Calculated properties

We ran r2SCAN on the (10-12) facet of ScMo3N6 (P6_322) and found that its surface formation energy is 0.95 J/m².
When the (111) facet of Tl2Mg12Zn12Te13Se13 (P1) is calculated with r2SCAN, the surface formation energy is 0.49 J/m².
We ran r²SCAN+rVV10 on the (100) facet of cubic SrTaO3 and found that its surface formation energy is 1.37 J/m².
When the (11-22) facet of LiMgAlO3 (P3_112) is calculated with r2SCAN, the surface formation energy is 1.05 J/m².
When the (001) facet of CuMg(OH)4 (P2_1/c) is calculated with r²SCAN+U+rVV10, the surface formation energy is 0.45 J/m².
When the (10-11) facet of ordered Ge0.5Si0.5 (R-3m) is calculated with r2SCAN, the surface formation energy is 1.31 J/m².
When the (0001) facet of Cs2Nd2Se3S (R-3m) is calculated with r²SCAN+rVV10, the surface formation energy is 0.49 J/m².
We ran r2SCAN on the (100) facet of Ta3WNi2 (Fmm2) (treated as non-magnetic) and found that its surface formation energy is 3.08 J/m².
When the (010) facet of LiCaCuSi (Pmmn) is calculated with r2SCAN, the surface formation energy is 0.75 J/m².
We ran r2SCAN on the (103) surface of NiCu2Zn2 (I4/mmm) (no spin) and found that its surface formation energy is 1.56 J/m².
We ran r2SCAN on the (131) facet of LaRu2SbN (Cmcm) and found that its surface formation energy is 1.34 J/m².
We ran r2SCAN on the (21-30) facet of MnAuSe2 (P6_3/mmc) and found that its surface formation energy is 0.37 J/m².
When the (0001) facet of MgTa2O6 (P-31m) is calculated with r2SCAN (remark: may be polar), the surface formation energy is 1.96 J/m².
When the (114) surface of Ca2Cu2Si (I4/mmm) is calculated with r2SCAN, the surface formation energy is 0.43 J/m².
We ran r2SCAN on the (11-20) facet of TaZnCN (P3m1) and found that its surface formation energy is 1.88 J/m².
When the (011) facet of ordered In0.5Al0.5Cl2 (Pnma) is calculated with r2SCAN, the surface formation energy is 0.08 J/m².